Calculated properties

r2SCAN+rVV10 predicts that ordered Cs$_{0.5}$Rb$_{0.5}$I (space group R$\bar{3}$m, rhombohedral) has a net magnetic moment of 0.00 μB per atom.
r2SCAN+rVV10 gives Hg$_{2}$O (space group C2/c, monoclinic) a formation energy of -0.27 eV per atom.
r²SCAN gives LiNi2H3 (space group C2/m) a net magnetic moment of 0.00 μB per atom.
HSE predicts that Cs3Sb2I9 (space group P-3m1) has a computed least direct gap of 1.86 eV.
r2SCANh gives In$_{2}$AlIrS$_{6}$ (space group R3, rhombohedral) a net magnetic moment of 0.00 μB per atom.
r²SCAN gives KCu$_{3}$Si$_{4}$O$_{12}$ (space group C2/m, monoclinic) a formation energy of -2.19 eV per atom.
PBEsol+DMFT at 600 K, paramagnetic gives La$_{2}$Co$_{3}$O$_{2}$Se$_{4}$ (space group P$\bar{4}$m2, tetragonal) (double counting: following, kelvin: 600) a paramagnet's gap by DMFT of 2.1 eV, a paramagnet's largest lasting local moment along one axis by DMFT of 2.8 μB and a largest instantaneous local moment along one axis by DMFT of 2.83 μB.
r²SCAN gives BaRh2GeSb (space group I4mm) a formation energy of -0.80 eV per atom.
the RPA on the volume (on PBEsol's orbitals) predicts that Li7MgN3 (space group R-3m) has a volume by the RPA of 9.07 Å³ per atom.
r2SCAN+rVV10 gives K$_{2}$MnPt$_{3}$Se$_{6}$ (space group R$\bar{3}$m, rhombohedral) a formation energy of -0.76 eV per atom.
r²SCAN gives Ta$_{3}$WMoC$_{4}$ (space group R3m, rhombohedral) a bulk modulus of 327 GPa.
GGA-PBEsol predicts that YbOCl (space group R$\bar{3}$m, rhombohedral) has an energy to lift an f electron into the empty bands, in the Hubbard-I limit of 7.6 eV.
GGA-PBE predicts that Li$_{5}$Sc$_{2}$Cu$_{5}$Al$_{3}$ (space group P3m1, trigonal) has a net magnetic moment of 0.00 μB per atom.
r²SCAN predicts that ScCoSi2 (space group Cmcm) has a volume of 13.7 Å³ per atom.
r²SCAN gives Zr$_{2}$SnSb$_{3}$ (space group P2$_{1}$/m, monoclinic) a formation energy of -0.59 eV per atom.
GGA-PBE gives Na5LiAs (space group P4/nmm) a volume of 30.5 Å³ per atom.